First-principles data

hybrid DFT (HSE06) predicts that Cs6Cd6Te11 in P1 has a computed direct band gap of 1.01 eV. r²SCAN+rVV10 predicts that LiIn2GaAs2Se2 in P-4m2 has a K_0 of 48 GPa.